Crystal	Symmetry	Theory	Refractive index	Refractive index anisotropy (Δn)	experiment
HfLiTe3Tl	Cmcm, orthorhombic	r2SCAN, of the electrons alone	3.423	0.577	-
barium orthotitanate (Ba2TiO4)	Cmcm, orthorhombic	r2SCAN, of the electrons alone, at long wavelengths	2.152	0.037	Ba2TiO4 (P21/c): refractive index = 1.954 (at 589 nm, greatest principal value)